Simulation summary

## Sr2TiAlO6 (Fm-3m)
HSE results
formation energy from the elements: -2.9 eV/atom

## Pt2Zn2Ga (P-3m1)
BLYP results
remark: doubtful: it relaxed to a cell whose proportions differ from the given one's by over 8%
formation energy from the elements: -0.5 eV/atom

## rhombohedral LiScSn2O6 (R3, No. 146)
RPA@r2SCAN results
formation energy from the elements: -2.4 eV/atom

## SrAg5In (I-4m2)
MS-B86bl results
remark: doubtful: it includes the strain energy of another functional's geometry
formation energy from the elements: -0.2 eV/atom

## Nb2Si3C5 (P3m1)
r²SCAN results
formation energy from the elements: 0.0 eV/atom

## Cs2Na2HgAs2 (R-3m)
PBEsol+SOC results
formation energy from the elements: -0.4 eV/atom

## rhombohedral Ag2ZrTeO6 (R3, No. 146)
LDA results
remark: doubtful: it includes the strain energy of another functional's geometry
formation energy from the elements: -1.6 eV/atom

## tetragonal Rb5AgO2Te (P4/mmm, No. 123)
GGA-PBEsol results
formation energy from the elements: -1.0 eV/atom